Simulation summary

BeMg2S3 (space group Cc), sheared by +4.5% between the [010] and [001] axes; PBEsol0; computed minimum direct band gap 5.178 eV
AlGaCu2Ca (space group I-4m2); PBEsol; electrical resistivity at 300 K 9.5 uOhm cm
TiCa4SiO8 (space group Cmmm); r2SCAN; computed band gap 3.21 eV
FeLa3Sb (space group P4mm); HSE06; bulk modulus 47 GPa
ordered Hf0.5Ti0.5CoW (space group Imm2); HSE06; V/N 15.1 Å^3/atom
ordered Cd0.5Hg0.5S (space group I-42d), (100) in-plane biaxial strain of +0.5%; SevenNet-0+D3(BJ) (machine-learned potential); lowest zone-center optical phonon frequency (negative if imaginary) 26.08 cm-1
Lu3S2 (space group R-3m); PET-OMat-S (machine-learned potential); c44 57.98 GPa; Poisson's ratio (Hill) 0.256; longitudinal sound velocity vl (polycrystalline) 3.991 km/s; transverse wave speed cT in a polycrystalline solid 2.286 km/s; Debye temperature from elastic wave velocities 269.3 K
Bi3Al2In (space group Imm2); PBEsol; bulk modulus 40 GPa